DFT results

InB3AsSb3 [P3m1] | HSE | V/N: 21 Å^3/atom
LuSc3O6 [R-3] | GGA-PBEsol | static k value: 18
Mn2LaGe2N [Cmmm] | GGA-PBEsol | electronic density of states near the Fermi level (within about 0.4 eV): 0.678 states/eV per atom | Hill shear modulus: 85.49 GPa | VRH Young's modulus: 207.9 GPa | largest single-site spin moment (m_max): 2.064 μB | ν (Hill average): 0.216 | longitudinal sound velocity v_l (polycrystalline): 5.539 km/s
BiNi6V [P4/mmm], (001)-plane biaxial strain: -1% | WC | theoretical energy gap: 0.0 eV
orthorhombic CuSrO2 | r²SCAN | V/N: 14 Å^3/atom
PbAl4Co5 [P4/mmm] | MACE-MPA-0 (machine-learned potential) (remark: doubtful: the cell is unstable against strain in DFT) | stiffness matrix element C11: 252.7 GPa | stiffness matrix element C12: 107.3 GPa | stiffness matrix element C13: 89.96 GPa | stiffness matrix element C33: 184.9 GPa | stiffness matrix element C44: -109.5 GPa
VFe2Ga [Fm-3m] | r²SCAN | ρ: 8.498 g/cm³ | average nearest-neighbor distance: 2.452 Å | lattice constant a: 5.663 Å | mean distance between the vanadium site and the 8 closest atoms: 2.452 Å [experiment: a = 5.782 Å (L2_1)]
CsCl-type YMg | GGA-PBEsol | electronic density of states near the Fermi level (within about 0.2 eV): 1.273 states/eV per atom | Fermi velocity averaged over the Fermi surface: 2.983 10⁵ m/s | Hill shear modulus: 20.99 GPa | VRH Young's modulus: 54.22 GPa | stiffness matrix element C11: 53.61 GPa | stiffness matrix element C12: 38.30 GPa [experiment: shear modulus 26.8 GPa (Voigt average from measured stiffnesses), C11 53.3 GPa, C12 36.4 GPa]
HgCaBr2 [R-3m] | HSE | theoretical energy gap: 3.9 eV
Pt4Mo [I4/m], (001)-plane biaxial strain: +1% | r²SCAN | strain perpendicular to the (001) plane: -1.099 %
Mo3VTa2 [P4/mmm] | LDA+SOC | electronic density of states near the Fermi level (within about 0.2 eV): 0.668 states/eV per atom
Cu3Au-type Cu3Pt, (001)-plane biaxial strain: +2.4% | GGA-PBEsol | V/N: 12 Å^3/atom
AgIr2Ru [P3m1] | HSE | theoretical energy gap: 0.0 eV
ZrAuIn [P63/mmc] | optB88-vdW | electronic density of states near the Fermi level (within about 0.2 eV): 0.382 states/eV per atom
RuMoTi [P4/nmm] | MS-B86bl | electronic density of states near the Fermi level (within about 0.2 eV): 0.707 states/eV per atom
Pb2CdS3 [Immm] | GGA-PBEsol | lowest optical-branch frequency at the BZ center (negative for an imaginary mode): -32.05 cm^-1
cubic spinel In2CdO4, uniaxial strain ∥ [001]: +1% | r²SCAN | E_strained − E_unstrained: 0.377 meV atom⁻¹ | uniaxial stress (tension positive): 0.882 GPa
Mn2AsPSe8 [P-1] | r2SCAN+rVV10 | electronic density of states near the Fermi level (within about 0.4 eV): 0.276 states/eV per atom | electron spin polarization in an energy window around E_F: 8.01 % | maximum phonon frequency at Γ (simulation cell): 337.3 cm^-1 | largest single-site spin moment (m_max): 3.089 μB | alloy formation enthalpy from the C2/m parent compounds MnAsSe4 and MnPSe4: 1.490 meV atom⁻¹
Rh5Mg [P-62m], (0001)-plane biaxial strain: +1% | N12 | electronic density of states near the Fermi level (within about 0.2 eV): 1.305 states/eV per atom | E_strained − E_unstrained: 3.601 meV atom⁻¹ | average in-plane stress (tensile positive): 3.700 GPa
sphalerite (ZnS) | GGA-PBEsol | mean κ_lat of the monoisotopic crystal at room temperature: 47.96 W/m-K
CdNa2Br4 [Cmmm] | PBEsol+D3(BJ) (remark: without LO-TO splitting) | ω_max(Γ): 207 cm^-1
quaternary Heusler SnNiCoMn | MACE-MPA-0 (machine-learned potential) | lowest optical-branch frequency at the BZ center (negative for an imaginary mode): 171.1 cm^-1
Ca2SF2 [P-3m1], +1.5% shear strain between [0001] and [1-100] | r2SCAN+D4 | static k value: 9
L12 Pd3Au [Pm-3m] | LAK | V/N: 17 Å^3/atom